[GFN1-xTB (tight binding)] Al4NPAs2 [R3m, no. 160]: volume per atom = 19 Å^3/atom